Simulation summary

crystal; symmetry; case; functional; result
YCuAs2; P4/nmm; -; r²SCAN+rVV10; "density 6.79 g/cm³; energy above competing phases -41 meV/atom; cohesive energy 4.61 eV/atom; states at Fermi level 0.19 per eV per atom"
KCuTeO5; P21/m; (001) surface; r²SCAN+rVV10; ionization potential 4.32 eV
LaYRu4Si4; P4/nmm; -; DFT (r2SCAN); bulk modulus 139 GPa
InSiS; R3̄m, rhombohedral; -; optB86b-vdW; "barrier to sliding 1.60 meV/Å²; barrier to sliding, at the harder gap if there are two 1.60 meV/Å²"
IrScO₄; P2₁/c, monoclinic; -; DFT (r2SCAN); bulk modulus 193 GPa
AlCsS₂(0 1 0) surface; C2/c, monoclinic; -; DFT (r2SCAN); surface energy 0.11 J/m²
arsenopyrite-type rhodium diantimonide(1 1 1̄) surface; -; -; r²SCAN+rVV10; surface energy 1.39 J/m²
PtTa2O7; C2/c; -; DFT (r2SCAN); "shear modulus 87 GPa; Young's modulus 221 GPa"